Calculated properties

We ran WC on Zn<sub>3</sub>CdSe<sub>4</sub> in Amm2, orthorhombic (remark: doubtful: it includes the strain energy of another functional's geometry) and found that its ZnSe–CdSe mixing energy (P42/mnm endmembers as reference) is 13.56 meV per atom.